Computed values

hexagonal ruthenium metal (Ru) [P6_3/mmc, #194], cleavage fracture on a (0001) plane decorated with Si_Ru substitutional defects, Si coverage 3.95 atoms nm⁻² or 1 per 4 primitive 1×1 cells, no net cell charge, cleavage through a 2.13 Å interlayer gap
functional: RPBE on rescaled r²SCAN geometries
remark: not checked against measurements; may be of another magnetic state
change in rigid work of separation per Si atom relative to the pure crystal: -0.98 eV
peak cohesive stress in unrelaxed cleavage, approximated by the stress at r2SCAN's peak-stress opening: 32.0 GPa
relative shift of the maximum traction from the pure-crystal value, estimated at the opening of maximum traction in r2SCAN: -8.4 %